Simulation summary

We ran DFT-r2SCAN on intermetallic SrAg₅Al₇ in #44 and found that its electric field gradient Vzz at Sr is -0.84 ×10²¹ V/m², its Sr quadrupolar asymmetry parameter ηQ is 0.10, its Sr quadrupolar coupling constant CQ (absolute value) is 6.16 MHz and its position of the highest-frequency peak in the strontium NQR spectrum is 1.03 MHz. When CaB2Se6 in Cmce is calculated with r2SCAN+rVV10, the B0 is 28 GPa. We ran DFT-r2SCAN on Nb12ZnSn3 in Pmmm and found that its avg. Bader vol. (Nb) is 17.5 Å3, its avg. Bader vol. (Zn) is 16.3 Å3 and its avg. Bader vol. (Sn) is 22.2 Å3. We ran DFT-r2SCAN on Sc8CoGa2 in C2/m and found that its net magnetic moment μ is 0.00 Bohr magnetons per atom. We ran DFT-r2SCAN on cerium neptunium oxide (Ce₃NpO₈) in #166 and found that its nearest-neighbour Np–O distance is 2.32 angstrom and its nearest-neighbour Ce–O distance is 2.35 angstrom. When Li10N3Cl in P-6m2 is calculated with DFT-r2SCAN, the pressure derivative of the band gap is 49.1 meV/GPa, the calculated volume deformation potential of the band gap aV is -2.18 eV, the calculated logarithmic volume derivative of the minimum direct bandgap is -0.21 eV and the B is 44.5 GPa. When SeF in P1 is calculated with DFT-HSE06, the calculated Eg^dir is 2.14 eV and the calculated fundamental gap including spin–orbit effects is 1.71 eV. We ran DFT-r2SCAN on intermetallic TiPd₅Pt₆ in #71 and found that its volume is 15.0 Å^3/atom. We ran r2SCAN + spin-orbit coupling on PtVSe4 in Cm and found that its orbital moment μL of Pt for b-axis magnetisation is 0.001 Bohr magnetons, its orbital moment μL of V for b-axis magnetisation is -0.016 Bohr magnetons, its platinum orbital moment m_orb for the [−0.12 0 1] spin direction is 0.003 Bohr magnetons and its vanadium orbital moment m_orb for the [−0.12 0 1] spin direction is -0.014 Bohr magnetons. We ran DFT-r2SCAN on YbGa in Pm-3m and found that its CIE 1976 lightness is 78, its colour parameter a* is -1, its b* is -7 and its C*ab is 7. When calcium aluminum silicide (CaAl₃Si) in #107 is calculated with DFT-r2SCAN, the mean Bader charge on calcium atoms is 1.38 e, the mean Bader charge on aluminum atoms is 0.40 e and the mean Bader charge on silicon atoms is -2.59 e. When BiInSeS₂ in #11 is calculated with r2SCAN+rVV10 shifted to the HSE06 gap, the refractive index extrapolated to infinite wavelength is 3.09, the optical permittivity ε_opt is 9.52, the RI at 589 nm is 3.62, the optical birefringence (λ → ∞) is 0.240, the 589 nm birefringence is 0.474 and the photon energy hν at the 1 per micron onset of direct absorption is 2.38 eV.